{"compound": "Ba3Ti2SnO9", "space_group": "Pmm2", "system": "+4.5% uniaxial strain along [010], other dimensions held", "method": "PBEsol", "electron band mass [mₑ]": 0.56}
{"compound": "ScLuTa2O8", "space_group": "P2", "system": "+3% uniaxial strain along [001], other dimensions held", "method": "PBE", "remark": "doubtful", "electron band mass [mₑ]": 2.75}
{"compound": "Sc3BiO6", "space_group": "R3", "method": "PBEsol", "electron band mass [mₑ]": 1.29}
{"compound": "KNiPS4", "space_group": "P42/mnm", "system": "+3% biaxial strain in the (001) plane", "method": "TPSS", "electron band mass [mₑ]": 1.31}
{"compound": "HfNiSi", "space_group": "F-43m", "method": "PBEsol", "electron band mass [mₑ]": 0.62}
{"compound": "YSc2In2N5", "space_group": "Immm", "method": "rev-vdW-DF2", "remark": "doubtful", "electron band mass [mₑ]": 0.16}
{"compound": "YLaAl2O6", "space_group": "P-3m1", "system": "lattice fixed to that of YLuAl2O6", "method": "PBE", "electron band mass [mₑ]": 0.42}
{"compound": "ordered W0.5Mo0.5Te2", "space_group": "P-6m2", "system": "biaxially strained by +1.5% in the (0001) plane", "method": "rev-vdW-DF2", "remark": "doubtful", "electron band mass [mₑ]": 0.79}